Calculated properties

r2SCAN meta-GGA gives monoclinic K2Sb4O11 (space group C2/m) (at 300 K) a frequency at 50% cumulative lattice thermal conductivity for 100 nm grains of 185 cm^-1 and a frequency at 90% cumulative lattice thermal conductivity for 100 nm grains of 494 cm^-1.